DFT results

We ran r²SCAN on r²SCAN+rVV10 geometries on the reaction Si-O + NH3 → Si-NH2 + H-O of one molecule with one Si-O bond in organosilicate glass (SiCOH) with CH3/Si = 1/3 (Si<sub>30</sub>C<sub>10</sub>O<sub>55</sub>H<sub>30</sub> model) (at one 1.62 Å bond picked as typical, with the attacked Si bonded to 4 O, and the leaving O to 2 Si at an angle of 137° to the bond) (remark: not checked against measurements; the glass is a bond-switching model) and found that its energy of the molecule beside the bond before it reacts (relative to the free gas and the empty glass) is -0.11 eV.
When the reaction Hf-N + NH3 → Hf-NH2 + H-N of one molecule with one Hf-N bond in vitreous Hf<sub>2</sub>Si<sub>2</sub>O<sub>5</sub>N<sub>2</sub> (at one 2.33 Å bond picked as typical, with the attacked Hf bonded to 6 O and 1 N, and the leaving N to 1 Si and 3 Hf at angles of 90°, 101° and 114° to the bond) is calculated with r²SCAN+rVV10 (remark: not checked against measurements; a learned potential made the glass; other bonds change too; the search is unsure in glasses with a metal; includes a lasting rearrangement of the glass), the energy of the molecule beside the bond before it reacts (relative to the free gas and the empty glass) is 0.49 eV.
We ran PBE0-D3(BJ) on r²SCAN+rVV10 geometries on the reaction Si-CH3 + H2 → Si-H + CH4 of one molecule with one Si-CH3 bond in organosilicate glass (SiCOH) with two methyl groups to three Si (modelled as Si27C18O45H54) (at one 1.84 Å bond picked for a low product, with the attacked Si bonded to 3 O and 1 C, and the leaving C to 3 H and 1 Si at angles of 107°, 112° and 113° to the bond) (remark: not checked against measurements; the glass is a bond-switching model) and found that its energy of the molecule beside the bond before it reacts (relative to the free gas and the empty glass) is -0.02 eV.
When the reaction Si-F + H2 → Si-H + HF of one molecule with one Si-F bond in FSG (SiOF) with 7 at.% F (modeled as Si<sub>36</sub>F<sub>8</sub>O<sub>68</sub>) (at one 1.58 Å bond picked as typical, with the attacked Si bonded to F at 1.58, O at 1.61, O at 1.61 and O at 1.61 Å, and the leaving F to 1 Si) is calculated with r²SCAN+rVV10 (remark: not checked against measurements; the glass is a bond-switching model), the energy of the molecule beside the bond before it reacts (relative to the free gas and the empty glass) is -0.12 eV.
When the reaction Ta-O + NH3 → Ta-NH2 + H-O of one molecule with one Ta-O bond in amorphous Ta2O5 (at one 1.92 Å bond picked for a low product, with the attacked Ta bonded to 5 O, and the leaving O to 2 Ta at an angle of 153° to the bond) is calculated with PBE0-D3(BJ) on r²SCAN+rVV10 geometries (remark: not checked against measurements; a learned potential made the glass; the search is unsure in glasses with a metal), the energy of the molecule beside the bond before it reacts (relative to the free gas and the empty glass) is -0.80 eV.
When the reaction Al-O + H2O → Al-OH + H-O of one molecule with one Al-O bond in vitreous Al<sub>2</sub>O<sub>3</sub> (at one 1.78 Å bond picked as typical, with the attacked Al bonded to 5 O, and the leaving O to 3 Al at angles of 129° and 136° to the bond) is calculated with r²SCAN+rVV10 (remark: not checked against measurements; a learned potential made the glass; other bonds change too; the search is unsure in glasses with a metal), the energy of the molecule beside the bond before it reacts (relative to the free gas and the empty glass) is 0.06 eV.
We ran r²SCAN+rVV10 on the reaction Si-N + H2O → Si-OH + H-N of one molecule with one Si-N bond in SiN:H (Si-rich, amorphous, H content 13 at.%, model Si<sub>52</sub>N<sub>56</sub>H<sub>16</sub>) (at one 1.75 Å bond picked for a low transition state, with the attacked Si bonded to 3 N and 1 Si, and the leaving N to 1 H and 2 Si at angles of 109° and 123° to the bond) (remark: not checked against measurements; the glass is a bond-switching model) and found that its energy of the molecule beside the bond before it reacts (relative to the free gas and the empty glass) is -0.58 eV.
We ran rev-vdW-DF2 on r²SCAN+rVV10 geometries on the reaction Si-O + CH3OH → Si-OCH3 + H-O of one molecule with one Si-O bond in amorphous SiO2 (at one 1.64 Å bond picked for a low transition state, with the attacked Si bonded to 4 O, and the leaving O to 2 Si at an angle of 128° to the bond) (remark: not checked against measurements; a learned potential made the glass) and found that its energy of the molecule beside the bond before it reacts (relative to the free gas and the empty glass) is -0.18 eV.
We ran PBE0-D3(BJ) on r²SCAN+rVV10 geometries on the reaction Zr-O + H2O → Zr-OH + H-O of one molecule with one Zr-O bond in vitreous Zr<sub>2</sub>Al<sub>2</sub>O<sub>7</sub> (at one 2.18 Å bond picked for a low transition state, with the attacked Zr bonded to 6 O, and the leaving O to 3 Zr at angles of 104° and 133° to the bond) (remark: not checked against measurements; a learned potential made the glass; other bonds change too; the search is unsure in glasses with a metal) and found that its energy of the molecule beside the bond before it reacts (relative to the free gas and the empty glass) is -0.03 eV.
When the reaction Si-O + HF → Si-F + H-O of one molecule with one Si-O bond in hydrogen-free a-SiOC containing 9 at.% carbon (Si<sub>42</sub>C<sub>10</sub>O<sub>64</sub> cell) (at one 1.68 Å bond picked for a low product, with the attacked Si bonded to 3 O and 1 C, and the leaving O to 2 Si at an angle of 125° to the bond) is calculated with r²SCAN on r²SCAN+rVV10 geometries (remark: not checked against measurements; the glass is a bond-switching model), the energy of the molecule beside the bond before it reacts (relative to the free gas and the empty glass) is -0.31 eV.
When the reaction Si-CH3 + HF → Si-F + CH4 of one molecule with one Si-CH3 bond in hydrogenated amorphous silicon carbide (a-SiC:H, 42 at.% H, Si<sub>40</sub>C<sub>44</sub>H<sub>60</sub> cell) (at one 1.89 Å bond picked for a low product, with the attacked Si bonded to 4 C, and the leaving C to 3 H and 1 Si at angles of 104°, 109° and 122° to the bond) is calculated with r²SCAN on r²SCAN+rVV10 geometries (remark: not checked against measurements; the glass is a bond-switching model), the energy of the molecule beside the bond before it reacts (relative to the free gas and the empty glass) is -0.31 eV.
When the reaction Si-O + HF → Si-F + H-O of one molecule with one Si-O bond in borosilicate glass with an atomic ratio B:Si = 4:15 (modeled as Si<sub>30</sub>B<sub>8</sub>O<sub>72</sub>) (at one 1.63 Å bond picked as typical, with the attacked Si bonded to 4 O, and the leaving O to 2 Si at an angle of 126° to the bond) is calculated with PBE0-D3(BJ) on r²SCAN+rVV10 geometries (remark: not checked against measurements; the glass is a bond-switching model), the energy of the molecule beside the bond before it reacts (relative to the free gas and the empty glass) is -0.28 eV.
When the reaction Si-C + H2 → Si-H + H-C of one molecule with one Si-C bond in carbon-bridged OSG (SiCOH) with bridging CH<sub>2</sub>:O = 1:3 (model Si<sub>32</sub>C<sub>16</sub>O<sub>48</sub>H<sub>32</sub>) (at one 1.87 Å bond picked for a low product, with the attacked Si bonded to 2 O and 2 C, and the leaving C to 2 H and 2 Si at angles of 107°, 111° and 116° to the bond) is calculated with r²SCAN on r²SCAN+rVV10 geometries (remark: not checked against measurements; the glass is a bond-switching model), the energy of the molecule beside the bond before it reacts (relative to the free gas and the empty glass) is -0.04 eV.
When the reaction Si-N + H2 → Si-H + H-N of one molecule with one Si-N bond in amorphous SiBCN network in which 8% of the atoms are hydrogen (simulation cell Si<sub>28</sub>B<sub>24</sub>N<sub>54</sub>C<sub>8</sub>H<sub>10</sub>) (at one 1.74 Å bond picked as typical, with the attacked Si bonded to 4 N, and the leaving N to 1 B and 2 Si at angles of 116° and 121° to the bond) is calculated with r²SCAN+rVV10 (remark: not checked against measurements; the glass is a bond-switching model; other bonds change too; this glass's gap and easiest reactions may be those of defects), the energy of the molecule beside the bond before it reacts (relative to the free gas and the empty glass) is 0.44 eV.
We ran rev-vdW-DF2 on r²SCAN+rVV10 geometries on the reaction Ti-O + H2O → Ti-OH + H-O of one molecule with one Ti-O bond in amorphous SrTiO3 (at one 1.8 Å bond picked for a low transition state, with the attacked Ti bonded to 5 O, and the leaving O to 1 Ti and 3 Sr at angles of 100°, 100° and 106° to the bond) (remark: not checked against measurements; a learned potential made the glass; other bonds change too; the search is unsure in glasses with a metal) and found that its energy of the molecule beside the bond before it reacts (relative to the free gas and the empty glass) is -0.70 eV.
When the reaction As-As + H2O → As-OH + H-As of one molecule with one As-As bond in vitreous As<sub>2</sub>Se<sub>3</sub> (at one 2.57 Å bond picked as typical, with the attacked As bonded to 2 Se and 1 As, and the leaving As to 2 Se and 1 As at angles of 96° and 97° to the bond) is calculated with r²SCAN on r²SCAN+rVV10 geometries (remark: not checked against measurements; a learned potential made the glass), the energy of the molecule beside the bond before it reacts (relative to the free gas and the empty glass) is -0.05 eV.
We ran r²SCAN on r²SCAN+rVV10 geometries on the reaction Si-O + HBr → Si-Br + H-O of one molecule with one Si-O bond in Si<sub>22</sub>C<sub>22</sub>O<sub>33</sub>H<sub>66</sub> supercell representing low-k OSG (SiCOH) with one terminal methyl per Si (at one 1.65 Å bond picked for a low product, with the attacked Si bonded to 3 O and 1 C, and the leaving O to 2 Si at an angle of 128° to the bond) (remark: not checked against measurements; the glass is a bond-switching model) and found that its energy of the molecule beside the bond before it reacts (relative to the free gas and the empty glass) is 0.11 eV.
We ran PBE0-D3(BJ) on r²SCAN+rVV10 geometries on the reaction Si-H + H2 → Si-H + H2 of one molecule with one Si-H bond in a-Si:H (10% H, H<sub>12</sub>Si<sub>108</sub> cell) (at one 1.5 Å bond picked as typical, with the attacked Si bonded to H at 1.50, Si at 2.38, Si at 2.39 and Si at 2.41 Å, and the leaving H to 1 Si) (remark: not checked against measurements; a learned potential made the glass; some cells of the glass have a lower form) and found that its energy of the molecule beside the bond before it reacts (relative to the free gas and the empty glass) is 0.04 eV.
We ran r²SCAN+rVV10 on the reaction Si-CH3 + CH3OH → Si-OCH3 + CH4 of one molecule with one Si-CH3 bond in amorphous SiCN:H dielectric whose H atomic fraction is 39% (represented by Si<sub>36</sub>N<sub>22</sub>C<sub>28</sub>H<sub>54</sub>) (at one 1.87 Å bond picked as typical, with the attacked Si bonded to 1 H and 3 C, and the leaving C to 3 H and 1 Si at angles of 105°, 113° and 114° to the bond) (remark: not checked against measurements; the glass is a bond-switching model) and found that its energy of the molecule beside the bond before it reacts (relative to the free gas and the empty glass) is -0.68 eV.
We ran r²SCAN on r²SCAN+rVV10 geometries on the reaction Hf-O + H2 → Hf-H + H-O of one molecule with one Hf-O bond in vitreous HfSiO<sub>4</sub> (at one 2.24 Å bond picked as typical, with the attacked Hf bonded to 6 O, and the leaving O to 1 Si and 2 Hf at angles of 104° and 127° to the bond) (remark: not checked against measurements; a learned potential made the glass; the search is unsure in glasses with a metal) and found that its energy of the molecule beside the bond before it reacts (relative to the free gas and the empty glass) is 0.03 eV.
We ran r²SCAN on r²SCAN+rVV10 geometries on the reaction P-O + H2 → P-H + H-O of one molecule with one P-O bond in phosphosilicate glass with one P to eight Si (modelled as Si32P4O74) (at one 1.58 Å bond picked for a low product, with the attacked P bonded to 4 O, and the leaving O to 1 P and 1 Si at an angle of 147° to the bond) (remark: not checked against measurements; the glass is a bond-switching model) and found that its energy of the molecule beside the bond before it reacts (relative to the free gas and the empty glass) is 0.05 eV.
When the reaction Si-N + NH3 → Si-NH2 + H-N of one molecule with one Si-N bond in amorphous SiOCN network in which 11% of the atoms are hydrogen (simulation cell Si<sub>40</sub>O<sub>40</sub>N<sub>18</sub>C<sub>10</sub>H<sub>14</sub>) (at one 1.77 Å bond picked as typical, with the attacked Si bonded to 1 O, 2 N and 1 C, and the leaving N to 3 Si at angles of 107° and 122° to the bond) is calculated with rev-vdW-DF2 on r²SCAN+rVV10 geometries (remark: not checked against measurements; the glass is a bond-switching model; other bonds change too), the energy of the molecule beside the bond before it reacts (relative to the free gas and the empty glass) is 1.54 eV.
We ran r²SCAN+rVV10 on the reaction Zr-O + HCl → Zr-Cl + H-O of one molecule with one Zr-O bond in amorphous ZrO2 (at one 2 Å bond picked for a low transition state, with the attacked Zr bonded to 6 O, and the leaving O to 2 Zr at an angle of 146° to the bond) (remark: not checked against measurements; a learned potential made the glass; other bonds change too; the search is unsure in glasses with a metal) and found that its energy of the molecule beside the bond before it reacts (relative to the free gas and the empty glass) is 0.81 eV.
We ran r²SCAN+rVV10 on the reaction Si-O + H2O → Si-OH + H-O of one molecule with one Si-O bond in borophosphosilicate glass with three B and two P to 14 Si (modelled as Si28B6P4O75) (at one 1.61 Å bond picked as typical, with the attacked Si bonded to 4 O, and the leaving O to 2 Si at an angle of 144° to the bond) (remark: not checked against measurements; the glass is a bond-switching model; other bonds change too) and found that its energy of the molecule beside the bond before it reacts (relative to the free gas and the empty glass) is -0.82 eV.